Computed values

## CoPd3Ni3 (R3m), (11-20) surface, 6.5 Å film
DFT-PBEsol results
net spin moment: 0.72 Bohr magnetons per atom

## FeRhAl2 (P4/mmm, no. 123)
BEEF-vdW results
net spin moment: 0.08 Bohr magnetons per atom

## BaCoO3 (100) surface (Cmcm, no. 63), t_film = 5.7 Å
r2SCAN+rVV10 results
net spin moment: 0.60 Bohr magnetons per atom

## RuCo2Cu (100) surface (I-4m2, no. 119), t_film = 5.3 Å
DFT-r2SCAN results
net spin moment: 1.49 Bohr magnetons per atom

## Mn4GaAl5 (C2/m, no. 12)
r2SCAN+rVV10 results
net spin moment: 1.15 Bohr magnetons per atom

## NiWO4 (001) surface (P2_1/c, no. 14), t_film = 5.0 Å
r2SCAN+SOC results
net spin moment: 0.33 Bohr magnetons per atom

## β-Mn2V2O7 (C2/m, no. 12)
DFT-PBEsol results
net spin moment: 0.91 Bohr magnetons per atom

## LaPdMnGe2 (100) surface (I-4m2, no. 119), t_film = 8.5 Å
HISS results
net spin moment: 0.84 Bohr magnetons per atom

## Pr2Pt2In (100) surface (P4/mbm, no. 127), t_film = 3.9 Å
DFT-PBEsol results
net spin moment: 1.00 Bohr magnetons per atom

## WTi2O6 (10-10) surface (P-31m, no. 162), t_film = 17.2 Å
HSEsol results
net spin moment: 0.22 Bohr magnetons per atom

## CrSeI (Pmmn, no. 59), freestanding sheet, 3 monolayers
DFT-HSE06 results
net spin moment: 1.00 Bohr magnetons per atom

## Cr5Al6 (Immm, no. 71)
DFT-r2SCAN results
remark: not the ground state
net spin moment: 1.30 Bohr magnetons per atom